First-principles data

Within optB88-vdW//rev-vdW-DF2, the reaction Ni(tmeda)Cl2* → NiCl2* + tmeda* on Al/Ni-terminated NiAl(110) precovered with 3.0 CH3CH(CH2)CH3 per nm² (1.64 nm² cell, tmeda: tetramethylethylenediamine) (remark: the same calculation in rev-vdW-DF2 missed its lab check on clean surfaces' barriers; the path may rise further; any barrier to entering the layer is left out; only an estimate, as no saddle converged) is found to have an Ea,app (from the gas-phase reactant) of -0.93 eV.
Within r2SCAN-D4//ωB97X-D3(BJ), the gas-phase dissociation CrO2(OiPr)2 → CrO(OiPr)2 + O (remark: not checked against measurements; the double hybrid and the other functionals disagree) is found to have a BDE at 0 K of 5.33 eV.
Within r2SCAN + transition-state theory with a kT/h prefactor, Si_db (back-bonded to two Si and one O) in the vicinity of the interface of HfO2/SiO2 on a Si(001) substrate (model no. 2) (0.5 Å into the Si from interface 1, the upper (001) face of Si against SiO2, total charge 0, reaction: Si• + H2O → Si-OH + H) (remark: one path at one site in one model; the released atom ends up bonded, not free; not checked against measurements) is found to have a base-10 logarithm of the zero-point-corrected forward rate in s⁻¹ at 125 °C of 10.8, a base-10 logarithm of the zero-point-corrected forward rate in s⁻¹ at 400 °C of 11.9, a log10 of the ZPE-corrected reverse rate constant in s⁻¹ at 125 °C of -12.0 and a log10 of the ZPE-corrected reverse rate constant in s⁻¹ at 400 °C of -1.6.
Within transition-state theory on r2SCAN+rVV10, one triplet O2 molecule in amorphous HfO2 (at one cell's bottleneck, in a ring of 4 Hf and 4 O atoms, centred 1.77 Å from the nearest atom of the undisturbed glass, closest contact O to O 2.09 Å) (remark: not checked against measurements; a learned potential made the glass; the search can miss sites where the gas takes an electron or reacts; for the intact gas, which may also react with the glass; the gas is partly an ion, which semilocal DFT favours; some of the gas's spin passes to the glass; a lower path may be missing; uncertain by an order of magnitude or more; a real film may be far more permeable) is found to have a log10 of that cell's dilute-gas permeability in mol/(m s Pa) at 25 °C of -85.5, a log10 of that cell's dilute-gas permeability in mol/(m s Pa) at 200 °C of -59.8 and a log10 of that cell's dilute-gas permeability in mol/(m s Pa) at 400 °C of -46.7.
Within PW6B95-D3(BJ)//ωB97X-D3(BJ) (ωB97X-V for some structures), the post-reaction complex for the gas-phase silyl transfer ReCl5 + Si2H6 → Re(SiH3)Cl4 + SiH3Cl (multiplicity = 3) (remark: not checked against measurements; strong spin-orbit coupling is left out) is found to have a H(298 K) − ΣH(free reactants, 298 K) of -85.4 kJ mol⁻¹.
Within transition-state theory on r2SCAN+rVV10, the reaction Si-C + CH3OH → Si-OCH3 + H-C of one molecule with one Si-C bond in amorphous SiOCN with 11% H (modelled as Si40O40N18C10H14) (at one 1.98 Å bond picked for a low transition state and for a low product, with the attacked Si bonded to 2 O, 1 N and 1 C, and the leaving C to 2 H and 2 Si at angles of 97°, 109° and 140° to the bond) (remark: not checked against measurements; the glass is a bond-switching model; may be several orders of magnitude too high; no tunnelling or back reaction) is found to have a log10 of the rate constant in s⁻¹ from the pre-reaction complex at 25 °C of 12.7 and a log10(r/s⁻¹) for the per-bond rate r at 25 °C and an equilibrium gas pressure of 1 bar of -3.4.
Ru(CH2CHCH2)2* dissociation to Ru(CH2CHCH2)(CH2CHCH)* + H* at the (0001) surface of ruthenium was studied in rev-vdW-DF2 (remark: this method missed its lab check), where its energy barrier for the surface reaction from the adsorbed initial state equals 0.22 eV.
A Be dopant on a N site (Be_N) in ZrN (Fm-3m) (element-rich limits at μi = μi(pure element) or where a vacancy formation energy reaches zero, other compounds neglected) was studied in DFT-r2SCAN (remark: not checked against measurements), where its solution energy of Be under Zr-rich conditions, relative to bulk Be equals 1.34 eV and its solution energy of Be under N-rich conditions, relative to bulk Be equals 3.56 eV.
A complex of an In dopant on a Ga site and a S dopant on an O site (In_Ga–S_O) in monoclinic Ga2O3 (charge +1, spin 1/2, on the O site with 3 Ga at a mean 1.91 Å and the Ga site with 6 O at a mean 2.00 Å, about C1 symmetry, nucleus: Ga with 6 O at 1.92 to 2.06 Å, 3.17 Å from the atom with the most spin) was studied in PBEsol on HSE06 geometries (remark: this charge is never the stable one; the isotropic part lacks core polarization), where its A_iso(⁶⁹Ga) equals -25.4 MHz and its Ga-69 dipolar hyperfine constant A_dip (A∥ = A_iso + 2A_dip) equals -0.33 MHz.
Ni (Fm-3m) (under [111] uniaxial tensile stress) was studied in RPBE (remark: not checked against measurements; in PBEsol an instability sets in before the peak), where its engineering strain at the peak of the tensile stress–strain curve equals 25 %.
the Si-H bond of Si(SiH3)(OH)2-H, a cluster model of Si, cleaved in water by F⁻ with NH4⁺ (associative mechanism, 3 additional explicit waters, preformed etchant complex at 1 mol/L) was studied in ωB97M-V/C-PCM//B3LYP-D4 (remark: this method missed its lab check; the change with temperature is unreliable), where its log₁₀(k_TST/s⁻¹) per bond (80 °C, [preassociated etchant] = 1 M) equals 2.4.
Au diffusing by the vacancy mechanism in MoN (Pnma) (on the Mo site, paired with a V_Mo, axes b < c < a) was studied in optB86b-vdW on r2SCAN geometries (remark: not checked against measurements; the perfect host can distort, which makes this less sure; a structure wasn't relaxed in its final electronic state; activation energies built on it missed their lab check), where its energy barrier for migration parallel to [010] equals 3.38 eV, its upper-bound migration barrier for diffusion in the (001) plane equals 3.55 eV, its Em (3D), upper bound equals 3.60 eV and its peak energy of the highest impurity–vacancy exchange step, measured from the most strongly bound impurity–vacancy pair equals 3.38 eV.
An ordered monolayer of the amine C6H7N (R-NH2 → RNH2*, R = phenyl) on clean hexagonal La2O3(0001) (coverage 2.99 molecules nm⁻², 2 per surface cell) was studied in BEEF-vdW on rev-vdW-DF2 geometries (remark: this kind of calculation missed its lab check; such changes were mostly too negative), where its Φ_coated − Φ_uncoated (step in E_vac at zero band bending) equals -0.48 eV.
Within RPBE on rescaled rev-vdW-DF2 geometries, an interstitial Si atom beneath the W(100) surface (1.2 Si nm⁻², minimum-energy site for 2.15 Å ≤ depth ≤ 4.3 Å) (remark: the same calculation in rev-vdW-DF2 missed its lab check on pure metals; metastable, as a structure with a displaced host atom lies over 1 eV lower) is found to have an absorption energy (Si taken from solid Si, negative if exothermic) of 6.88 eV and an energy with respect to surface-adsorbed Si of 9.00 eV.
Within DFT (LDA), a parallel bilayer of CdI2-type CaCl2 in AbC BcA stacking (site letters run upward through the stack, cations lowercase and anions uppercase) (remark: not checked against measurements) is found to have a calculated band-gap energy of 5.2 eV.
Within r2SCAN ΔSCF on r2SCAN+rVV10 geometries, a W atom (in F3W; bonded to 3 F, and to 3 N of the surface) of the adsorbed product of the step WF5* → WF4* + F* (earlier: WF6 dissociates at its bond to F) on bare β-Si3N4(0001) (coverage 0.67 per nm²) (remark: not checked against measurements; the surface is metastable, as it has a lower form; the product may have lower forms; less sure, as electrons probably drifted into a level that the hole pulls down; less sure for a transition metal in a compound) is found to have a W 4f7/2 CLS relative to W coordinated to 6 F in an isolated WF6 molecule of -5.02 eV and a screening contribution to the W 4f7/2 binding energy shift with respect to W bound to 6 F atoms in gaseous WF6 of -2.96 eV.
the scission of the Si-N bond of Si(OH)3-NHSiH3 (a Si3N4 model cluster) by OH⁻ in aqueous solution (extra explicit waters: 4, etchant: 1 M, mechanism: associative) was studied in LC-ωPBE-D3(BJ)/SMD//B3LYP-D4 (remark: this method missed its lab check; the change with temperature is unreliable; ωB97M-V's Si-N barriers are far below those from measured etch rates), where its log10 k (Eyring, per bond, k in s⁻¹, 80 °C, 1 M etchant) equals 3.4.
Within HSE06 on r2SCAN geometries, an O atom (bonded to 2 In and 2 Zn; 3.93 Å from the defect) at an O vacancy holding one H (charge +1; as H on metal; the missing O was bonded to 2 In and 2 Zn; nearest metals Zn at 1.7 Å, Zn at 1.8 Å, In at 2.5 Å, In at 2.7 Å and Zn at 3.6 Å) in a-In–Ga–Zn–O with cation ratio In:Ga:Zn = 3:1:1 (remark: such values missed their lab check; a learned potential made the glass) is found to have a nuclear quadrupole coupling constant C_Q of ¹⁷O of 2.92 MHz.
Within HSE06 ΔSCF on r2SCAN geometries, a Zn atom (neighbours O at 1.85, 1.90 and 1.94 Å; nearest metal Ga at 2.98 Å; 2.41 Å from the defect) at an O vacancy (charge +2; the missing O was bonded to 2 Ga and 1 Zn; nearest metals Ga at 1.6 Å, Ga at 2.0 Å, Zn at 2.4 Å, Ga at 3.3 Å and Zn at 3.3 Å) in a-In–Ga–Zn–O with cation ratio In:Ga:Zn = 1:3:6 (remark: not checked against measurements; a learned potential made the glass; includes a lasting rearrangement of the glass; without the cell's charged background, about 0.2 eV higher per unit of positive charge) is found to have a Zn 2p BE shift vs. mean Zn BE of the defect-free film of 1.19 eV.
An Al dopant on a Ge site (Al_Ge) in quartz-type GeO2 (charge state +1, total spin 1, approximate point group C2) was studied in DFT-HSE06, where its integrated spin density summed over all Al sites equals -0.02 electrons, its integrated spin density summed over all Ge sites equals -0.03 electrons and its integrated spin density summed over all O sites equals 2.04 electrons.
the aqueous cleavage of the Si-N bond of Si(SiH3)(NH2)2-NHSiH3 (a cluster model of silicon-rich nitride) by HF with H3O⁺ (associative mechanism, 3 additional explicit waters, preformed etchant complex at 1 mol/L) was studied in ωB97M-V/SMD//B3LYP-D4 (remark: this method missed its lab check; probably overstates the barrier, as another protonated group would leave first; ωB97M-V's Si-N barriers are far below those from measured etch rates), where its ΔG‡(25 °C, largest rise from reactants or any earlier minimum, incl. off-path) equals 39.0 kJ mol⁻¹ and its log₁₀(k_TST/s⁻¹) per bond (25 °C, [preassociated etchant] = 1 M) equals 6.0.
Within DFT-r2SCAN, a Zn atom (bonded to 3 O; to 4 O without the defect; 2.13 Å from the defect) at an O vacancy with one H 4.1 Å away (charge -1; as H on metal; the missing O was bonded to 1 In and 3 Zn; the metals nearest to the vacant site are In at 1.4 Å, Zn at 1.8 Å, Zn at 2.1 Å, Zn at 2.7 Å and Zn at 3.3 Å) in amorphous oxide of In and Zn in the atomic ratio 1:3 (remark: such values missed their lab check; a learned potential made the glass; it may ionize in a larger cell; metals trap two of the electrons, and in HSE06 such forms are almost never as stable as charge +1) is found to have a ⁶⁷Zn NMR quadrupolar coupling parameter C_Q of 28.3 MHz and a quadrupole asymmetry parameter η of 0.57.
a 3-atom Nb cluster on θ-TaN(0001), with a full layer of NH in the places of the next N (lowest heaped or upright form) was studied in DFT-PBEsol (remark: an idealized termination), where its shortest Nb-Nb bond length in the cluster equals 2.58 Å, its shortest adsorbate–N(surface) distance equals 2.06 Å, its sum of the Bader charges of the cluster atoms equals 1.76 e, its net Hirshfeld spin moment of the cluster equals 2.5 μB and its cluster–support adhesion energy, E_adh (gas-phase cluster fixed in the adsorbed geometry as reference, positive for binding) equals 7.14 eV.
H_i near the Si3N4/GaN(1-100) interface (2.2 Å into GaN from interface 2, charge +1 configuration bonded to 1 N, charge -1 configuration bonded to 3 Ga) was studied in HISS (remark: one site in one model; a metastable level in HSE06; its rebonding leaves an atom further out short of a bond; the defect moves or rebonds away from this site; the H stays a proton, with its electrons on the stack's own atoms; the same calculation in HSE06 missed its lab check), where its E(+1/0) − EV, with EV of GaN equals 3.69 eV and its E(0/-1) − EV, with EV of GaN equals 3.31 eV.